| crystal | case | functional | closest carbon–hafnium distance, charge state -2 [Å] | magnitude of the C displacement from its lattice site for defect charge -2 [Å] |
|---|---|---|---|---|
| CdI2-type HfS2 | point defect C_S | DFT-HSE06 | 2.06 | 0.50 |